At the r²SCAN level, As on N's site next to Be on Ga's site in wurtzite GaN in P63mc (charge -1) shows a Bader charge of N (mean over 3 atoms 2.2 Å from the defect's centre) of -1.74 e, a Bader charge of Ga (mean over 3 atoms 2.9 Å from the defect's centre) of 1.38 e, a Bader charge of Ga (one atom 3.0 Å from the defect's centre) of 1.62 e, a Bader charge of Ga (mean over 3 atoms 3.2 Å from the defect's centre) of 1.61 e, a Bader charge of N (one atom 3.2 Å from the defect's centre) of -1.61 e and a Bader charge of Ga (mean over 2 atoms 3.6 Å from the defect's centre) of 1.61 e.
According to r²SCAN on r²SCAN+rVV10 geometries, an N atom (in C12H30N4W; bonded to C and W) of reacted W(NtBu)2(NMe2)2 (turned into C12H31N4OW (with OH from the slab, on Hf and O)) on hydroxyl-covered monoclinic HfO2(-111) with OH densities of 2.3 nm⁻² (terminal) and 2.3 nm⁻² (bridging) (coverage = 0.57/nm2) (remark: other products may be lower) has a Bader charge of N (ground state) of -1.15 e, a Bader charge of N (with the core hole, counting its charge) of -1.07 e and an adsorbate's gain of Bader electrons with the core hole (which overstates the charge transfer) of 0.25.